Calculated properties

HSE gives Bi on Si's site next to a vacancy of Si in diamond cubic Si (space group Fd-3m) (charge +1, spin 1, about Cs symmetry, nucleus: Si with 4 Si at 2.35 to 2.36 Å, 5.89 Å from the atom with the most spin, mean of 2 alike) (remark: the ground state is unsure; the isotropic part lacks core polarization) an isotropic hyperfine interaction with the ²⁹Si nucleus of -5.10 MHz and a ²⁹Si dipolar hyperfine coupling T (A∥ = a_iso + 2T) of -0.88 MHz.

HSE gives the P_Si–B_C center in zinc-blende silicon carbide (3C polytype, charge +1, spin 1/2, about Cs symmetry, nucleus: Si with 3 C at 1.87 to 1.90 Å and 1 B at 2.01 Å, 2.01 Å from the atom with the most spin, mean of 2 alike) (remark: probably depends on the cell's size; the isotropic part lacks core polarization) an isotropic hyperfine interaction with the ²⁹Si nucleus of -5.25 MHz and a ²⁹Si dipolar hyperfine coupling T (A∥ = a_iso + 2T) of -15.2 MHz.

r2SCAN on HSE06 geometries predicts that Os on Si's site in β-Si3N4 (space group P63/m) (charge +1, spin 1/2, about Cs symmetry, nucleus: Si with 4 N at 1.71 to 1.73 Å, 3.02 Å from the atom with the most spin, mean of 2 alike) (remark: the isotropic part lacks core polarization) has an isotropic hyperfine interaction with the ²⁹Si nucleus of 4.87 MHz and a ²⁹Si dipolar hyperfine coupling T (A∥ = a_iso + 2T) of -0.62 MHz.

r2SCAN on HSE06 geometries predicts that the O_i–P_Ge center in zinc-blende Si0.5Ge0.5 (an ordered alloy, charge 0, spin 1/2, about Cs symmetry, nucleus: Si with 4 Ge at 2.40 to 2.41 Å, 5.94 Å from the atom with the most spin, mean of 2 alike) (remark: this charge is never the stable one; probably depends on the cell's size; sensitive to the k-mesh; the isotropic part lacks core polarization) has an isotropic hyperfine interaction with the ²⁹Si nucleus of -21.7 MHz and a ²⁹Si dipolar hyperfine coupling T (A∥ = a_iso + 2T) of -1.06 MHz.

HSE predicts that C on O's site next to S on O's site in α-quartz SiO2 (space group P3221) (charge +1, spin 1/2, about C1 symmetry, nucleus: Si with 3 O at 1.61 Å and 1 C at 1.86 Å, 1.86 Å from the atom with the most spin) (remark: the isotropic part lacks core polarization) has an isotropic hyperfine interaction with the ²⁹Si nucleus of 39.9 MHz and a ²⁹Si dipolar hyperfine coupling T (A∥ = a_iso + 2T) of 1.02 MHz.

PBEsol on HSE06 geometries predicts that the Cr_Si defect in sinoite (disilicon dinitride oxide) (charge +1, spin 1/2, about C1 symmetry, nucleus: Si with 1 O at 1.61 Å and 3 N at 1.71 to 1.77 Å, 3.02 Å from the atom with the most spin) (remark: the isotropic part lacks core polarization) has an isotropic hyperfine interaction with the ²⁹Si nucleus of -33.0 MHz and a ²⁹Si dipolar hyperfine coupling T (A∥ = a_iso + 2T) of -2.49 MHz.